First-principles data

diamond-cubic germanium, S–vacancy pair, at the measured lattice, charge -2, atom: Ge with 4 Ge at 2.50 to 3.11 Å, 2.0 Å from the defect
functional: r2SCAN meta-GGA
Bader charge of Ge (ground state): 0.08 e
change in the Bader charge of Ge (from the perfect crystal): 0.08 e